Computed values

According to HSE06, on the structure from r2SCAN+U, Mn2O(BO3) (space group No. 14) has an ε∞ of 4.08.

According to PBE0, SmAlO3 (space group Pnma) has an ε∞ of 3.91, a min. optical phonon freq. (Γ point) of 90 cm-1 and a maximum zone-center phonon frequency with LO-TO splitting of 760 cm-1.

At the r2SCAN meta-GGA level, Ba4Zr3O10 (space group No. 139) shows an ε∞ of 4.32, a lowest optic-mode frequency ω_opt,min of 56 cm-1 and a maximum zone-center phonon frequency with LO-TO splitting of 697 cm-1.

At the r2SCANh level, Pb2Ti3O8 (space group P21/m) shows an ε∞ of 4.88, a min. optical phonon freq. (Γ point) of 21 cm-1 and a maximum zone-center phonon frequency with LO-TO splitting of 976 cm-1.

At the HSE06 hybrid DFT level, beta-Li2TiO3 (space group No. 15) shows an ε∞ of 4.06, a min. optical phonon freq. (Γ point) of 74 cm-1 and a maximum zone-center phonon frequency with LO-TO splitting of 794 cm-1.

At the r2SCANh level, In4AsP3 (space group No. 38) shows an ε∞ of 9.62, a min. optical phonon freq. (Γ point) of 50 cm-1 and a maximum zone-center phonon frequency with LO-TO splitting of 339 cm-1.

According to PBE0, X2-Sc2SiO5 has an ε∞ of 3.37, a min. optical phonon freq. (Γ point) of 122 cm-1 and a maximum zone-center phonon frequency with LO-TO splitting of 1057 cm-1.

According to r2SCAN meta-GGA, AcSiSe3 (space group P21/c) has an ε∞ of 6.34.

According to r2SCANh, Bi4Ti3O12 (space group Pc) has an ε∞ of 5.86, a min. optical phonon freq. (Γ point) of 33 cm-1 and a maximum zone-center phonon frequency with LO-TO splitting of 879 cm-1.

According to r2SCANh, Ga4TiO8 (space group No. 12) has an ε∞ of 3.88, a min. optical phonon freq. (Γ point) of 75 cm-1 and a maximum zone-center phonon frequency with LO-TO splitting of 823 cm-1.

According to r2SCAN meta-GGA, ZnGa2GeN4 (space group No. 31) has an ε∞ of 5.46, a min. optical phonon freq. (Γ point) of 134 cm-1, a maximum zone-center phonon frequency with LO-TO splitting of 792 cm-1 and an average frequency ω_avg of the polar lattice vibrations of 513 cm-1.

According to r2SCAN meta-GGA, Ga4SnSb2Se (space group No. 121) has an ε∞ of 15.45.

According to r2SCAN meta-GGA, Sc2S3 (space group No. 70) has an ε∞ of 7.08, a min. optical phonon freq. (Γ point) of 80 cm-1, a maximum zone-center phonon frequency with LO-TO splitting of 400 cm-1 and an average frequency ω_avg of the polar lattice vibrations of 218 cm-1.

At the r2SCANh level, Lu2MoO6 (space group P321) shows an ε∞ of 4.58, a min. optical phonon freq. (Γ point) of 48 cm-1 and a maximum zone-center phonon frequency with LO-TO splitting of 815 cm-1.

At the HSE06 hybrid DFT level, TmAl3C3 (space group No. 194) shows an ε∞ of 9.07, a min. optical phonon freq. (Γ point) of 40 cm-1 and a maximum zone-center phonon frequency with LO-TO splitting of 859 cm-1.

According to HSE06 hybrid DFT, CdGaSbTe (space group No. 160) has an ε∞ of 11.06, a min. optical phonon freq. (Γ point) of 38 cm-1 and a maximum zone-center phonon frequency with LO-TO splitting of 219 cm-1.

According to r2SCAN0, Ba3Lu4O9 (space group No. 146) has an ε∞ of 3.62, a min. optical phonon freq. (Γ point) of 33 cm-1 and a maximum zone-center phonon frequency with LO-TO splitting of 702 cm-1.

At the r2SCANh level, BaYCuS3 (space group No. 63) shows an ε∞ of 5.68, a min. optical phonon freq. (Γ point) of 63 cm-1 and a maximum zone-center phonon frequency with LO-TO splitting of 336 cm-1.

At the r2SCAN meta-GGA level, CsSbAsS4 (space group No. 2) shows an ε∞ of 6.56.

At the r2SCAN meta-GGA level, ZnSc2O4 (space group No. 227) shows an ε∞ of 4.15, a min. optical phonon freq. (Γ point) of 117 cm-1, a maximum zone-center phonon frequency with LO-TO splitting of 674 cm-1, an average frequency ω_avg of the polar lattice vibrations of 303 cm-1 and a lowest principal static relative permittivity of 15.5.

At the PBE0 level, PbMgF4 (space group No. 36) shows an ε∞ of 2.60, a min. optical phonon freq. (Γ point) of 38 cm-1 and a maximum zone-center phonon frequency with LO-TO splitting of 555 cm-1.

According to r2SCAN meta-GGA, CdGeN2 (space group Pna21) has an ε∞ of 6.10, a min. optical phonon freq. (Γ point) of 89 cm-1, a maximum zone-center phonon frequency with LO-TO splitting of 827 cm-1 and an average frequency ω_avg of the polar lattice vibrations of 325 cm-1.

According to r2SCAN0, spinel ZnIn2O4 (space group Fd-3m) has an ε∞ of 3.69, a min. optical phonon freq. (Γ point) of 84 cm-1 and a maximum zone-center phonon frequency with LO-TO splitting of 631 cm-1.

At the r2SCAN0 level, Ba2Si3O8 (space group P21/c) shows an ε∞ of 2.54, a min. optical phonon freq. (Γ point) of 51 cm-1 and a maximum zone-center phonon frequency with LO-TO splitting of 1199 cm-1.